DFT results

Calculations on an O atom (bonded to 2 In, 1 Ga and 1 Zn at 1.90 to 2.31 Å) in low-density non-crystalline InGaZnO₄ (mass density 4.75 g/cm³) (quenched structure 4, no defects) with LAK on r²SCAN geometries (remark: such values missed their lab check; a learned potential made the glass) yield an electric quadrupole coupling constant C_Q of the O-17 nucleus of 2.64 MHz.